| crystal | space group | functional | electronic density of states near the Fermi level (within about 0.4 eV) [states/eV per atom] |
|---|---|---|---|
| intermetallic TiTaCo2Al4 | P4mm | SCAN+rVV10 | 0.627 |